DFT results

Formula & Space group & System & Theory & Remark & ΔE_f [eV] \\
\hline
orthorhombic ordered Ge0.4Si0.6C & Imm2 & neutral carbon-on-germanium antisite (C_Ge) (next to 2 C), relative to the pure elements, supercell of 50 atoms & SCAN+rVV10 & doubtful: it includes the strain energy of another functional's geometry & 0.28 \\
rhombohedral La2PTe & R-3m & neutral phosphorus vacancy (V_P), relative to the pure elements, supercell of 28 atoms & GGA-PBEsol & - & 4.01 \\
rhombohedral PbB2ZrO6 & R-3 & neutral boron vacancy (V_B), relative to the pure elements, supercell of 30 atoms & r²SCAN & - & 10.24 \\
tetragonal Nb2Ir9Rh & P4/mmm & neutral iridium vacancy (V_Ir) (site 4 of 4), relative to the pure elements, supercell of 48 atoms & optPBE-vdW & doubtful: it includes the strain energy of another functional's geometry & 2.01 \\
monoclinic Cd2Zn4S5Se & Cm & neutral native selenium interstitial (Se_i), relative to the pure elements, supercell of 36 atoms & GGA-PBEsol & - & 1.84 \\
tetragonal CaLa2Zn & P4/mmm & neutral nitrogen in an interstitial position (N_i), relative to the pure elements, supercell of 32 atoms & rev-vdW-DF2 & doubtful: it includes the strain energy of another functional's geometry & -2.55 \\
monoclinic InGa4NAs4 & Cm & neutral gallium vacancy (V_Ga) (site 3 of 4), relative to the pure elements, supercell of 30 atoms & GAM & doubtful: it includes the strain energy of another functional's geometry & 2.42 \\
triclinic MoCuAl10 & P-1 & neutral molybdenum-on-aluminum antisite (Mo_Al) (next to 9 Al and 3 Mo), relative to the pure elements, supercell of 36 atoms & r²SCAN & - & 0.10 \\